First-principles data

Task: estimate the r2SCAN result for Cu3TaTe2Se2 (Cmm2, #35) (remark: doubtful: it includes the strain energy of another functional's geometry).
Answer: E_f -0.47 eV/atom

Q: What does vdW-DF-cx give for a sheet of Sn2S3Se (Pm) (1 layer) (remark: doubtful)?
A: The CBM depth below vacuum is 5.33 eV.

Task: estimate the PBE0+D3(BJ)-ATM result for ScCdInO4 (R3m, #160).
Answer: calculated E_g (direct) 3.544 eV

Task: estimate the LDA result for Ni2GeSi (Pmc2_1, #26) (remark: doubtful: it includes the strain energy of another functional's geometry).
Answer: E_f -0.46 eV/atom